Simulation summary

Calculations on YFeW2O8 [P-1] with r2SCAN+U yield a density of 7.37 g/cm³ and an energy above competing phases of 32 meV/atom.
With r2SCAN+rVV10, we obtain for AgZnInTe3 [C2221] a density of 5.88 g/cm³, an energy above competing phases of 10 meV/atom and a cohesive energy of 2.89 eV/atom.
With r2SCAN+rVV10, we obtain for Ag2ZnSnSe2S2 [C2] a density of 5.34 g/cm³, an energy above competing phases of 24 meV/atom and a cohesive energy of 3.31 eV/atom.
With DFT (r2SCAN), we obtain for α-thorium dicarbide a density of 9.05 g/cm³, an energy above competing phases of -77 meV/atom, a cohesive energy of 7.45 eV/atom and a states at Fermi level of 0.34 per eV per atom. In experiments on it, the density is 8.96 g/cm³ (monoclinic) and the cohesive energy is 7.35 eV per atom (monoclinic, atomization energy from thermochemical data at 298 K).
Calculations on CoP3 [Im-3] with DFT (r2SCAN) yield a density of 4.44 g/cm³, an energy above competing phases of -122 meV/atom, a cohesive energy of 4.23 eV/atom and a states at Fermi level of 0.01 per eV per atom. Experimentally, it has a density of 4.41 g/cm³ (skutterudite, 298 K, X-ray density).
Calculations on Gd2PtGe2 [C2/m] with DFT (r2SCAN) yield a density of 10.20 g/cm³, an energy above competing phases of 7 meV/atom, a cohesive energy of 5.37 eV/atom and a states at Fermi level of 0.46 per eV per atom.
Calculations on ZrTaN [P4/nmm] with DFT (PBEsol) yield a density of 11.18 g/cm³, an energy above competing phases of 32 meV/atom and a states at Fermi level of 0.50 per eV per atom.
Calculations on Mn12Ge5 [I4/m] with DFT (r2SCAN) yield a density of 6.38 g/cm³, an energy above competing phases of 45 meV/atom, a cohesive energy of 3.55 eV/atom and a states at Fermi level of 0.59 per eV per atom.
Calculations on Ti6BAs2 [P-62m] with DFT (r2SCAN) yield a density of 5.59 g/cm³, an energy above competing phases of -45 meV/atom, a cohesive energy of 5.33 eV/atom and a states at Fermi level of 0.35 per eV per atom.
Calculations on Bi2Sb2S3 [R-3m] with optB86b-vdW yield a density of 6.56 g/cm³, an energy above competing phases of 24 meV/atom and a states at Fermi level of 0.03 per eV per atom.
Calculations on Nb6Fe7 [R-3m] with DFT (PBEsol) yield a density of 8.99 g/cm³, an energy above competing phases of -3 meV/atom and a states at Fermi level of 1.21 per eV per atom.
Calculations on wurtsalt ZnZrN2 with DFT (r2SCAN) yield a density of 6.24 g/cm³, an energy above competing phases of -57 meV/atom and a cohesive energy of 5.31 eV/atom.
Calculations on YCr2B6 [Immm] with DFT (PBEsol) yield a density of 5.31 g/cm³, an energy above competing phases of 11 meV/atom and a states at Fermi level of 0.45 per eV per atom.
Calculations on Ti2Ta3B6 [Cmmm] with DFT (r2SCAN) yield a density of 10.28 g/cm³, an energy above competing phases of 26 meV/atom, a cohesive energy of 7.30 eV/atom and a states at Fermi level of 0.18 per eV per atom.
Calculations on In2GeTe [I-42d] with DFT (r2SCAN) yield a density of 5.45 g/cm³, an energy above competing phases of -9 meV/atom and a cohesive energy of 2.99 eV/atom.
Calculations on Ca3SbN [Pm-3m] with DFT (r2SCAN) yield a density of 3.73 g/cm³, an energy above competing phases of -130 meV/atom and a cohesive energy of 4.02 eV/atom.
With optB86b-vdW, we obtain for TiCuSiAs [P4/nmm] a density of 6.13 g/cm³, an energy above competing phases of 18 meV/atom and a states at Fermi level of 0.27 per eV per atom.
Calculations on TiRuO4 [Cmmm] with DFT (r2SCAN) yield a density of 5.59 g/cm³, an energy above competing phases of 62 meV/atom, a cohesive energy of 5.92 eV/atom and a states at Fermi level of 0.10 per eV per atom.
Calculations on lead sesquioxide [P2_1/c] with DFT (r2SCAN) yield a density of 9.80 g/cm³, an energy above competing phases of 6 meV/atom and a cohesive energy of 3.90 eV/atom. In experiments on it, the density is 10.05 g/cm³ (monoclinic).
Calculations on Sc2SnSb [R-3m] with DFT (r2SCAN) yield a density of 5.38 g/cm³, a cohesive energy of 4.23 eV/atom and a states at Fermi level of 0.447 per eV per atom.
With DFT (r2SCAN), we obtain for Mn2GaSn [I4mm] a density of 6.92 g/cm³, an energy above competing phases of 76 meV/atom, a cohesive energy of 3.21 eV/atom and a states at Fermi level of 0.29 per eV per atom.
With DFT (r2SCAN), we obtain for Sc3ZnC [Imma] a density of 3.94 g/cm³, an energy above competing phases of -17 meV/atom, a cohesive energy of 4.76 eV/atom and a states at Fermi level of 0.85 per eV per atom.
With DFT (r2SCAN), we obtain for Nb2FeCo3 [P6_3/mmc] a density of 8.82 g/cm³, an energy above competing phases of 86 meV/atom, a cohesive energy of 5.36 eV/atom and a states at Fermi level of 1.11 per eV per atom.
With DFT (r2SCAN), we obtain for CuScSeS [C2/m] a density of 4.66 g/cm³, an energy above competing phases of 1 meV/atom and a cohesive energy of 4.74 eV/atom.